Task: estimate the r2SCAN+rVV10 result for La₅YS₈ (lanthanum yttrium sulfide) [I4̄].
Answer: theoretical density 5.33 g/cm3, formation energy with respect to competing phases 51 meV per atom, cohesive energy (E_coh) 6.04 eV per atom and DOS(E_F) 0.87 per eV per atom

Task: estimate the r2SCAN+rVV10 result for Tl₂ZrTe₃ (thallium zirconium telluride) [P2₁/m].
Answer: theoretical density 7.39 g/cm3, formation energy with respect to competing phases -5 meV per atom and cohesive energy (E_coh) 3.75 eV per atom

Task: estimate the r2SCAN+U result for monoclinic Gd₂MoO₆.
Answer: theoretical density 7.07 g/cm3 and formation energy with respect to competing phases -51 meV per atom

Task: estimate the r2SCAN+rVV10 result for In₂Se₅ (indium selenide) [C2].
Answer: theoretical density 5.26 g/cm3, formation energy with respect to competing phases 39 meV per atom and cohesive energy (E_coh) 3.13 eV per atom

Task: estimate the r²SCAN result for Al₂Se₂S [Cc].
Answer: theoretical density 3.32 g/cm3, formation energy with respect to competing phases 5 meV per atom and cohesive energy (E_coh) 4.12 eV per atom

Task: estimate the r²SCAN result for antiperovskite Fe₃RhN.
Answer: theoretical density 8.38 g/cm3, formation energy with respect to competing phases 44 meV per atom, cohesive energy (E_coh) 4.97 eV per atom and DOS(E_F) 0.62 per eV per atom

Q: What does r2SCAN+rVV10 give for the Sc-Pt-In compound ScPt₂In₂ [P3̄m1]?
A: The theoretical density is 11.16 g/cm3, the formation energy with respect to competing phases is -6 meV per atom, the cohesive energy (E_coh) is 5.25 eV per atom and the DOS(E_F) is 0.27 per eV per atom.

Q: What does r2SCAN+rVV10 give for ZrAuGe₂ (zirconium gold germanide) [P4/mmm]?
A: The theoretical density is 10.18 g/cm3, the cohesive energy (E_coh) is 4.86 eV per atom and the DOS(E_F) is 0.361 per eV per atom.

Q: What does r2SCAN+rVV10 give for ordered Mg₀.₂₅Cd₀.₇₅S [Pmn2₁]?
A: The theoretical density is 4.18 g/cm3, the formation energy with respect to competing phases is 12 meV per atom and the cohesive energy (E_coh) is 3.26 eV per atom.

Q: What does r2SCAN+rVV10 give for Pb5Bi3 [Amm2]?
A: The theoretical density is 10.93 g/cm3, the formation energy with respect to competing phases is 26 meV per atom, the cohesive energy (E_coh) is 2.87 eV per atom and the DOS(E_F) is 0.48 per eV per atom.

Q: What does r²SCAN give for Y₂Ni₄GeP₃ [P4mm]?
A: The theoretical density is 6.67 g/cm3, the formation energy with respect to competing phases is 22 meV per atom, the cohesive energy (E_coh) is 5.09 eV per atom and the DOS(E_F) is 0.35 per eV per atom.

Q: What does r²SCAN give for ZrSnTe₄ (zirconium tin telluride) [Cmc2₁]?
A: The theoretical density is 5.92 g/cm3, the formation energy with respect to competing phases is -7 meV per atom and the cohesive energy (E_coh) is 3.65 eV per atom.